Si substituting for Ru at the RuAl(110)/N-terminated TiN(111) coincidence interface, one solute atom per 1.64 nm², matched at 13:21 surface cells, rotated by 11.3°, TiN strained by 1.7% and -1.2% / PBEsol (remark: not checked against measurements; an idealized interface, with no sites tried inside the TiN) / segregation energy from a substitutional site in bulk RuAl (negative if bound) (most stable site) -1.40 eV
monoclinic ZrO2 [P21/c], Cl on O's site next to interstitial H, charge 0, on the O site with 3 Zr at 2.05 to 2.16 Å, atom: Cl with 5 Zr at 2.44 to 3.19 Å and 9 O at 2.56 to 3.02 Å, part of the defect / PBEsol ΔSCF on r²SCAN geometries (remark: such values missed their lab check, which had only other elements) / core-level Cl 2p binding-energy shift (relative to Cl on O's site at charge +1) -0.34 eV
elementary step CH3CH(CH3)NC(CH3)NC(CH3)CH3* → CH3CH(CH3)NC(CH3)NC(CH2)CH3* + H* on the Ni-terminated (100) surface of δ-Ni2Si (axes b < a < c) / rev-vdW-DF2 (remark: not checked against measurements) / reaction energy (each species adsorbed separately) -0.08 eV
α-cristobalite SiO2(101) with 4.9 single silanols per nm², band of the O-C stretch of CH3 bonded to O (mixed with the skeletal bend at Si bonded to C and three O; 2 modes per cell) at the reacting site after the step O-H* + SiPh(OMe)3 → O-SiPh(OMe)2* + MeOH, 1.6 nm² cell / rev-vdW-DF2 (remark: not checked against measurements; the product may have lower forms) / infrared intensity (per cell, field normal to the surface) 9.6 km/mol
low-density amorphous InGaZnO4 (5.24 g/cm³), In atom (bonded to 5 O and 1 H; to 5 O without the defect; 2.17 Å from the defect) at an O vacancy holding two H (charge 0; as two H on metals; the missing O was bonded to 2 In and 2 Zn; nearest metals Zn at 2.1 Å, In at 2.2 Å, Zn at 2.6 Å, In at 3.2 Å and Ga at 3.4 Å) / r2SCAN (remark: such values missed their lab check, which had only other elements; a learned potential made the glass; includes a lasting rearrangement of the glass; the sign means little, as η is near 1) / quadrupole coupling C_Q of ¹¹⁵In -205 MHz / field-gradient asymmetry η 0.91
amorphous Al2O3 with 7.2×10¹⁴ OH/cm², reaction O-H* + MoCl5 → O-MoCl4* + HCl at a full inhibitor layer of phenol (bound by phenol + OH* → C6H5O* + H2O; 3.6 per nm²), less one molecule per cell,, 1.11 nm² cell / r²SCAN+rVV10 (remark: not checked against measurements; one patch of a glass that a learned potential made; the slab has a lower form) / transition-state energy (relative to the separated reactants) -0.24 eV / activation barrier (from the adsorbed state) 1.07 eV / shift of the transition-state energy by the inhibitor (inhibited less uninhibited surface, each at its best site) 1.08 eV / reaction energy (from the separated reactants to the adsorbed products) -0.82 eV / reaction energy (from the separated reactants to the separated products) -0.63 eV
Rh [Fm-3m], He migration by the interstitial mechanism / PBEsol + harmonic transition-state theory on rescaled r²SCAN geometries and vibrations (remark: not checked against measurements; rough, as the barrier is comparable to kT; most of the impurity would be trapped at vacancies, so a measured diffusivity would be lower) / log10 of the diffusivity in m²/s (100 °C) -10.1 / log10 of the diffusivity in m²/s (400 °C) -8.9 / log10 of the diffusivity in m²/s (800 °C) -8.4 / activation energy of diffusion (Arrhenius slope at 400 °C) 0.20 eV / log10 of the diffusion prefactor D0 in m²/s (400 °C) -7.4
aqueous conversion of C3H4O4 (singlet, protonated at carboxyl O ×2) to C3H4O4 (singlet, closed by a hydrogen bond from an acidic OH to another of its oxygens, protonated at carboxyl O ×2), ligand, in any protonation state: malonate / ωB97M-V/SMD//B3LYP-D4 with no outer waters (remark: not checked against measurements) / standard Gibbs energy change at 25 °C -3.6 kJ/mol
Cl interstitial in amorphous In-Zn-O (In:Zn = 1:5), at a site where it rests at charge -1 as a chloride ion, with Cl bonded to Zn at 2.45 Å, Zn at 2.46 Å, Zn at 2.51 Å, In at 2.73 Å, Fermi level at the conduction band minimum, against ½Cl2 / HISS (remark: a learned potential made the glass; not checked against measurements; one site in one model) / formation energy (charge -1) -1.29 eV
vacancy-compensated Ba-doped Hf0.5Zr0.5O2 (monoclinic, P21/c) with 3.12% Ba on cation sites and 1.56% vacancies on O sites, clamped to the polar phase's (001) plane at +2% biaxial strain, in its own lowest orientation, one quasi-random Zr16Hf15BaO63 cell / r²SCAN+rVV10 / volume per cation site 35.11 Å³ / mean in-plane stress (positive if tensile) -0.6 GPa
P6_3mc AlN, stress-free, single domain / r²SCAN+rVV10 / piezoelectric constant e33 1.51 C/m² / piezoelectric constant e31 -0.60 C/m² / piezoelectric constant e15 -0.32 C/m² / piezoelectric constant e31,f of a clamped film -1.02 C/m²
hafnium (Hf) [No. 194], N hopping between interstitial positions / PBEsol on rescaled r²SCAN geometries (remark: the same calculation in r2SCAN missed its lab check on diffusivities) / migration barrier for diffusion in three dimensions (without zero-point energy) 2.78 eV / migration barrier for diffusion in three dimensions (with zero-point energy from r2SCAN) 2.77 eV